Simulation summary

According to PBEsol+SOC, AgFe$_2$Ga$_3$ in P4/mmm, #123 (NSP calculation) has a near-Fermi-level density of states (DOS, window half-width ≈ 0.4 eV) of 0.950 states/eV per atom and an energy relative to the ferromagnetically initialized state of 8.96 meV per Fe atom.